DFT results

PbAs₂O₆ (#162) by MACE-MPA-0 (machine-learned potential) -> cell volume per atom 13.3 Å³ per atom